At the r²SCAN level, the thallium scandium oxide TlScO2 [R-3m, rhombohedral] (remark: without LO-TO splitting) shows a highest phonon wavenumber at q = 0 (without LO–TO splitting) of 516 cm^-1.
At the r²SCAN level, Na2S4O6·2H2O [C2, monoclinic] (remark: without LO-TO splitting) shows a highest phonon wavenumber at q = 0 (without LO–TO splitting) of 3726 cm^-1.